First-principles data

r2SCAN gives scheelite-type BaWO4 (+3% biaxial strain in (001), no Poisson relaxation) an ε(0) of 10. Measurements on unstrained BaWO4 (scheelite, I41/a) find a static permittivity of 8.1 (ceramic, microwave frequency).
r2SCAN gives Cs3Cd2Cl7 (space group I4/mmm) an ε(0) of 8.
PBEsol gives BaSI (space group Immm) an ε(0) of 7.
PBEsol predicts that ScBiSbInO6 (space group R3) has an ε(0) of 21.
PBEsol gives Na2LiS3 (space group Cm) an ε(0) of 9.
PBEsol gives ordered Cd0.6Mg0.4S0.6Se0.4 (space group R3m) an ε(0) of 9.
r2SCAN predicts that BaGa2SeSTe2 (space group Ama2) has an ε(0) of 11.
r2SCAN predicts that K2ZnCdSTe2 (space group Cm) has an ε(0) of 11.
r2SCAN predicts that CuAlSTe (space group Cc) has an ε(0) of 9.
r2SCAN predicts that Li2SiS3 (space group Cmc21) (2 GPa) has an ε(0) of 6.
PBEsol predicts that Rb2PdF3Br (space group Amm2) has an ε(0) of 6.
r2SCAN predicts that AgIO3 (space group R3m) has an ε(0) of 10.
r2SCAN predicts that CsNbCl6 (space group R-3) (8 GPa) has an ε(0) of 8.
PBEsol gives PdTl2F6 (space group Fm-3m) (remark: doubtful: two programs disagree under PBEsol) an ε(0) of 16.
PBEsol gives B2PAs (space group P-4m2) (4 GPa) (remark: doubtful) an ε(0) of 10.
PBEsol gives Cd2HfO4 (space group C2/m) an ε(0) of 22.